DFT results

Ti₂Ni₃Zn₂ (space group R3̄m) | r²SCAN | net magnetic moment: 0.1 μB per atom
Y₂CoCu (space group Amm2) | r²SCAN | nearest neighbours (Co–Cu): 2.59 Å | nearest neighbours (Y–Cu): 2.83 Å | nearest neighbours (Y–Co): 2.85 Å
ScZr₂NiCu₂Ga₃ (space group Amm2) | r²SCAN | field gradient Vzz (Sc): -2.94 ×10²¹ V/m² | field gradient's asymmetry (Sc): 0.05 | quadrupole coupling size (Sc): 15.6 MHz | highest NQR line (Sc): 3.35 MHz | field gradient Vzz (Zr): -5.84 ×10²¹ V/m² | field gradient's asymmetry (Zr): 0.37
In₂AlCrTe₆ (space group C2/c) | r2SCAN+rVV10 | electrons per atom (filled shells, Te 5s): 1.7 | band centre from the valence band top (filled shells, Te 5s): -11.29 eV | electrons per atom (filled shells, Te 5p): 4.4 | band centre from the valence band top (filled shells, Te 5p): -2.72 eV